First-principles data

[DD-PBE0] single N₂ molecule in an interstitial position in amorphous 2:1 In-Zn oxide, at a site beside a void where it rests at charge 0 as an N2 molecule, with N bonded to Zn at 2.14 Å, and N bonded to Zn at 2.24 Å, Fermi level at the conduction band minimum, against N2 gas (remark: a learned potential made the glass; not checked against measurements; without dispersion; one site in one model): formation energy (charge 0) = 1.76 eV
[HSE06 on r²SCAN geometries] melt-quenched amorphous InGaZnO₄ (quench rate 270 K/ps), O atom (bonded to 2 In, 1 Ga and 1 Zn at 1.88 to 2.21 Å), quenched structure 8, no defects (remark: such values missed their lab check; a learned potential made the glass): quadrupole coupling C_Q of ¹⁷O = -3.44 MHz